First-principles data

We ran PBE0-D3(BJ)//ωB97X-D3(BJ) on the O-loss channel forming Ru(OH)⁻ in DEA to gaseous RuO(OH) (remark: not checked against measurements; a ground state's spin is unsure) and found that its thermochemical threshold energy at 0 K is 4.13 eV.
We ran B2GP-PLYP-D3(BJ)//ωB97X-D3(BJ) on dissociative electron attachment to gas-phase ReS yielding S⁻ and Re (remark: not checked against measurements; a ground state's spin is unsure) and found that its thermochemical threshold energy at 0 K is 1.77 eV.
We ran ωB97M-V//ωB97X-D3(BJ) on fragmentation of a free MgCl molecule into Mg⁺ + Cl⁻ by inelastic electron scattering (remark: not checked against measurements) and found that its thermochemical threshold energy at 0 K is 7.17 eV.
When the gas-phase ion-pair formation e⁻ + AlH(NEtMe2) → AlH⁻ + NEtMe2⁺ + e⁻ is calculated with ωB97M-V//ωB97X-D3(BJ) (remark: not checked against measurements), the thermochemical threshold energy at 0 K is 8.24 eV.
When the ionizing electron–TaCl4(NH2) collision in the gas phase that yields the TaCl4 cation, a neutral NH2 fragment and 2 free electrons is calculated with ωB97M-V//ωB97X-D3(BJ) (remark: not checked against measurements), the thermochemical threshold energy at 0 K is 10.83 eV.
We ran r2SCAN-D4//ωB97X-D3(BJ) on the gas-phase ion-pair formation e⁻ + BH3(NH3) → BH2(NH3)⁺ + H⁻ + e⁻ (remark: not checked against measurements) and found that its thermochemical threshold energy at 0 K is 9.29 eV.
We ran PBE0-D3(BJ)//ωB97X-D3(BJ) on the gas-phase dissociative ionization e⁻ + CoOCl → CoO⁺ + Cl + 2 e⁻ (remark: not checked against measurements) and found that its thermochemical threshold energy at 0 K is 12.71 eV.
We ran B2GP-PLYP-D3(BJ)//ωB97X-D3(BJ) on the gas-phase dissociative ionization e⁻ + Zr(OMe)3 → Zr(OMe)2⁺ + OCH3 + 2 e⁻ (remark: not checked against measurements) and found that its thermochemical threshold energy at 0 K is 10.93 eV.
We ran r2SCAN-D4//ωB97X-D3(BJ) on the gas-phase ion-pair formation e⁻ + GeMe2(SiH3) → GeMe(SiH3)⁺ + CH3⁻ + e⁻ (remark: not checked against measurements) and found that its thermochemical threshold energy at 0 K is 9.99 eV.
We ran PBE0-D3(BJ)//ωB97X-D3(BJ) on the gas-phase dissociative electron attachment e⁻ + Hdmamp → (CH3)2NCH2C(CH3)2⁻ + OH (parent molecule: 1-dimethylamino-2-methyl-2-propanol) (remark: not checked against measurements) and found that its thermochemical threshold energy at 0 K is 3.82 eV.
When the gas-phase ion-pair formation e⁻ + SeMeBr → SeMe⁺ + Br⁻ + e⁻ is calculated with PBE0-D3(BJ)//ωB97X-D3(BJ) (remark: not checked against measurements), the thermochemical threshold energy at 0 K is 7.78 eV.
We ran r2SCAN-D4//ωB97X-D3(BJ) on the gas-phase dissociative electron attachment e⁻ + In(vinyl)3 → In(vinyl)2⁻ + C2H3 (remark: not checked against measurements) and found that its thermochemical threshold energy at 0 K is 1.29 eV.
We ran PBE0-D3(BJ)//ωB97X-D3(BJ) on fragmentation of a free NiO molecule into Ni⁺ + O⁻ by inelastic electron scattering (remark: not checked against measurements; the double hybrid and the other functionals disagree) and found that its thermochemical threshold energy at 0 K is 10.04 eV.
We ran B2GP-PLYP-D3(BJ)//ωB97X-D3(BJ) on the gas-phase dissociative ionization e⁻ + Rh(thd)(CO)2 → Rh(CO)2⁺ + thd + 2 e⁻ (thd: 2,2,6,6-tetramethyl-3,5-heptanedionato) (remark: not checked against measurements; a ground state's spin is unsure) and found that its thermochemical threshold energy at 0 K is 12.43 eV.
When the gas-phase dissociative ionization e⁻ + AlCl3(SMe2) → AlCl2(SMe2)⁺ + Cl + 2 e⁻ is calculated with r2SCAN-D4//ωB97X-D3(BJ) (remark: not checked against measurements), the thermochemical threshold energy at 0 K is 11.24 eV.
When the gas-phase dissociative ionization e⁻ + CuCp(PF3) → CuCp + PF3⁺ + 2 e⁻ is calculated with PBE0-D3(BJ)//ωB97X-D3(BJ) (remark: not checked against measurements), the thermochemical threshold energy at 0 K is 13.13 eV.